r2SCAN+rVV10 run on a single Pt adatom on Zn(0001) (remark: this method missed its lab check on metal adatoms; the adatom is metastable, as it's lower once it enters or rearranges the surface) finished: adsorption energy from the free atom (negative if bound) = -4.708 eV